First-principles data

| crystal | symmetry | system | theory | result | measured |
|---|---|---|---|---|---|
| trigonal ZnBeS2 | P3m1 | -2% uniaxial strain along [0001] | PBEsol on HSE06 bands + spin-orbit coupling | electron mobility averaged over all directions at room temperature 81.52 cm²/Vs; electron mobility μe in the loading direction at room temperature 66.95 cm²/Vs; electron mobility μe at room temperature averaged over directions normal to the stress axis 88.80 cm²/Vs; one-third of the trace of the hole mobility tensor at room temperature 52.88 cm²/Vs; μh along the stress axis at room temperature 39.78 cm²/Vs; mean transverse hole mobility μh (⊥ loading axis, T = 300 K) 59.43 cm²/Vs | - |
| CdTe | - | +1.5% biaxial strain in the (001) plane | PBEsol on HSE06 bands + spin-orbit coupling | electron mobility averaged over all directions at room temperature 1281 cm²/Vs; electron mobility at room temperature averaged over directions in the strained plane 1275 cm²/Vs; μn (300 K, normal to strain plane) 1294 cm²/Vs; one-third of the trace of the hole mobility tensor at room temperature 122.5 cm²/Vs; average hole mobility in the strained plane at room temperature 105.3 cm²/Vs; μh,⊥ (⊥ to strained plane, T = 300 K) 156.8 cm²/Vs | unstrained CdTe (F-43m): electron mobility = 1050 cm²/(V s) (300 K, low field); unstrained CdTe (zinc blende, F-43m): hole mobility = 100 cm²/(V s) (approximate) |
| ScInN2 | P3m1 | +3.6% biaxial strain in the (0001) plane | PBEsol on HSE06 bands + spin-orbit coupling | electron mobility averaged over all directions at room temperature 399.2 cm²/Vs; electron mobility at room temperature averaged over directions in the strained plane 379.4 cm²/Vs; μn (300 K, normal to strain plane) 438.7 cm²/Vs | - |
| BN | F-43m | - | PBEsol on HSE06 bands + spin-orbit coupling | electron mobility averaged over all directions at room temperature 1145 cm²/Vs; electron mobility at room temperature averaged over directions in the strained plane 1145 cm²/Vs; μn (300 K, normal to strain plane) 1145 cm²/Vs; one-third of the trace of the hole mobility tensor at room temperature 344.7 cm²/Vs; average hole mobility in the strained plane at room temperature 344.7 cm²/Vs; μh,⊥ (⊥ to strained plane, T = 300 K) 344.7 cm²/Vs | electron mobility = 200 cm²/(V s) (zincblende, n-type, highest achieved, donor density 6e16 cm-3), hole mobility = 500 cm²/(V s) (cubic, 5e+18 carriers per cm³, Hall mobility, p-type) |